Computed values

Compound; Case; Theory; Remark; Shortest nonbonded O···Ge distance between adsorbate O and surface Ge [Å]; Largest adsorption-induced change in N-N bond length [Å]; Largest Δr(N–O) upon adsorption [Å]
N2O on (2×1) Si0.5Ge0.5(100) with the dimer dangling bonds saturated by chlorine, one Cl per dimer atom; undissociated, 0.82 molecules/nm²; r²SCAN+rVV10; "one random arrangement of the alloy; at best metastable, as a reacted form is lower in r2SCAN+rVV10"; 3.13; -0.005; 0.005